RPBE//r2SCAN+rVV10 predicts that the etch step (*Ge)(*GeH)2GeH + HF(g) + H2O(g) → (*Ge)(*GeH)2GeF + H2(g) + H2O(g) (HF replacing H, with H2O as the proton's relay) on Ge(110), with one H on each top Ge atom (1.36 nm² cell) (remark: not checked against measurements) has an E_coads (both molecules before reaction, negative when bound) of -0.26 eV, a ΣE(isolated products) − ΣE(isolated reactants) of -0.34 eV, an energy change on forming the adsorbed products from the separated reactants of -0.38 eV and a ΔE for desorbing both volatile reaction products of 0.04 eV.
optB88-vdW//r2SCAN+rVV10 predicts that the reaction [C4H9S]* + Ru(tmm)(CO)3 → [C4H9S]Ru(tmm)(CO)2* + CO (Ru(tmm)(CO)3 = tricarbonyl(trimethylenemethane)ruthenium) at a full inhibitor layer of butanethiol (bound by BuSH → C4H9S* + ½ H2; 6.1 per nm²), less one molecule per cell, on Cu (111), bare (cell footprint 1.48 nm²) (remark: not checked against measurements; a higher saddle may lie on the way; from a constrained structure, not a true saddle) has an energy of the transition state with respect to the separated reactants of 2.20 eV and an activation energy from the adsorbed state of 2.96 eV.
r²SCAN predicts that the recoil ejection of C from the surface of bare TiC(100) (kick along the outward normal to the C atom, which has 5 C-Ti bonds to the surface and is outermost, 0.75 nm² cell at 0 K) has a mean length of its C-Ti bonds to the surface (before the kick) of 2.17 Å, an initial Bader charge of the C recoil atom of -1.69 e and a mean partial charge from Bader analysis on the titanium attached to it before momentum transfer of 1.72 e.
HSE06 predicts that Li on Be's site in wurtzite BeO in P63mc has a d_NN(Li–O) at q = +1 of 1.73 Å, a magnitude of the Li displacement from its lattice site for defect charge +1 of 0.13 Å, a d_NN(Li–O) at q = 0 of 1.77 Å, a magnitude of the Li displacement from its lattice site for defect charge 0 of 0.10 Å, a d_NN(Li–O) at q = -1 of 1.80 Å and a magnitude of the Li displacement from its lattice site for defect charge -1 of 0.01 Å.
HSE06 ΔSCF on r2SCAN+rVV10 geometries gives a Cl atom (bonded to Ga of the surface) of reacted SiH2Cl2 (split into ClH2Si (on O and Zn) and Cl (on Ga)) on bare amorphous InGaZnO4 substrate (surface concentration Γ = 0.86 nm⁻²) (remark: not checked against measurements; one small patch, and a learned potential made the glass; other products may be lower) a Cl 2p3/2 CLS vs. Si-bonded Cl in gas-phase SiH2Cl2 of -1.66 eV.
r2SCAN + T-matrix and Boltzmann transport gives Ge on the Si site in beta-Si3N4 (charge state -2, off-site Ge (interstitial–vacancy-like), free-carrier scattering neglected, defect concentration 1×10²⁰ cm⁻³) (remark: this method missed its lab check on dopants that give free carriers; this method makes the pure crystal's conductivity far too high) an avg. phonon-defect scattering rate (ΔM only, f = 2 THz) of 0.37 ns⁻¹, an avg. phonon-defect scattering rate (ΔM only, f = 3 THz) of 3.0 ns⁻¹, an avg. phonon-defect scattering rate (ΔM only, f = 4 THz) of 9.1 ns⁻¹, an avg. phonon-defect scattering rate (ΔM only, f = 6 THz) of 86 ns⁻¹, an avg. phonon-defect scattering rate (ΔM only, f = 8 THz) of 76 ns⁻¹ and an avg. phonon-defect scattering rate (ΔM only, f = 12 THz) of 50 ns⁻¹.
ωB97X-D3(BJ) predicts that gaseous InI2 (name: indium diiodide) has an In Hirshfeld charge of 0.35 e, a Hirshfeld charge q(I) per atom of -0.18 e, a Hirshfeld spin on In of 0.57 and an unpaired spin population on each iodine from Hirshfeld analysis of 0.21.
r2SCAN + Boltzmann transport with a constant mean free path gives Ni2Ge in P63/mmc, #194 (relaxed using the r2SCAN functional) (remark: this method missed its lab check; the lattice has imaginary phonons at 295 K in one or more functionals) a Hall carrier density at 295 K from the absolute value of the average Hall coefficient of 9.18 ×10²² cm⁻³ and a μ_H(295 K) per nm of mean free path of 0.807 cm²/(V s).
HSE06 ΔSCF gives an O atom (bonded to 3 Al at 1.80 to 1.89 Å; 2.6 Å from the defect's centre; 1.2 Å into the amorphous Al2O3 from the interface at the N face (000-1) of Al0.25Ga0.75N) at an O vacancy (charge +2; 2.9 Å into the amorphous Al2O3 from the interface at the N face (000-1) of Al0.25Ga0.75N) in a stack of Al2O3/Al0.25Ga0.75N(0001) (remark: atoms' shifts narrowly missed their lab check; one small model of the interface; the glass has partly ordered; includes a wider rearrangement of the stack; atoms move off their sites) an O 1s core-electron binding energy shift (ΔCEBE), zeroed at the interior average of the amorphous Al2O3 film without the defect of 1.64 eV.
PBEsol on r2SCAN geometries predicts that V_Ru in a-Ru72B28 (arithmetic mean over sites) (remark: not checked against measurements; a learned potential made the glass; sites were chosen for an easy hop of the host's atom) has an E_vac^f (reference: elemental bulk Ru) of 1.68 eV.
transition-state theory on r2SCAN+rVV10 (no better than guessing on published processes) predicts that the initial uptake of bis(acetylacetonato)dioxomolybdenum with no inhibitor on bare Mo(110) vs. a-Ta2O5 (4.7 OH/nm²) (precursor supplied at 10 Pa) (remark: this method missed its lab check on sticking probabilities; first steps on ideal surfaces, not a film's selectivity; one patch of a glass that a learned potential made; the slab has a lower form; this approach missed its lab check on selectivity; uptake on Mo(110) may be too high; uptake on Ta2O5 may be too high) has a log10 uptake rate on Mo(110) minus log10 uptake rate on Ta2O5 at 150 °C of 0.0, a log10 uptake rate on Mo(110) minus log10 uptake rate on Ta2O5 at 250 °C of 0.0 and a log10 uptake rate on Mo(110) minus log10 uptake rate on Ta2O5 at 350 °C of 0.0.
r2SCAN+rVV10 gives wurtzite GaN doped with 4.17% Sb on the cation sites (σ = 0, single SQS configuration, Ga46Sb2N48) (remark: this method missed its lab check) an ε_∞,⊥ of 5.78 and a high-frequency dielectric constant parallel to the c axis of 5.97.
r2SCAN on HSE06 geometries predicts that substitutional In next to substitutional B in diamond cubic Si in Fd-3m, #227 (charge -1, spin 1/2, about C3v symmetry, nucleus: Si with 3 Si at 2.32 to 2.35 Å and 1 In at 2.56 Å, 4.19 Å from the atom with the most spin, mean of 3 alike) (remark: the isotropic part lacks core polarization) has an isotropic HFCC of ²⁹Si of -4.39 MHz and an anisotropic part b of the silicon-29 hyperfine interaction (where A∥ = a + 2b) of -2.88 MHz.
r2SCAN+rVV10 predicts that Mo/Ta(110) (single adatom, 1.5% biaxial compression) has a d_min(adatom–Ta) at the saddle point of the lowest-energy hopping path of 2.42 Å, a perpendicular height at the transition state for the most favourable hop, referenced to the clean surface's highest atom of 1.82 Å, a Bader charge at the saddle point of the lowest-barrier hop of -0.40 e and a Hirshfeld spin moment (absolute value) of the diffusing adatom at the top of the lowest hopping barrier of 0.74 μ_B.
ωB97M-V//ωB97X-D3(BJ) predicts that the gas-phase dissociation TaMeCl4⁻ → TaCl4 + CH3⁻ (remark: not checked against measurements) has a fragmentation energy at 0 K of 4.56 eV.
scalar-relativistic ωB97M-V predicts that an isolated pair of neutral Sc and Sn atoms (lowest electronic state found, classical scattering by the repulsive part of the potential, by centre-of-mass energy) (remark: not checked against measurements) has a σ_MT(E = 100 eV) of 4.66 Å², a σ_MT(E = 300 eV) of 2.76 Å², a σ_MT(E = 1000 eV) of 1.43 Å² and a σ_MT(E = 3000 eV) of 0.722 Å².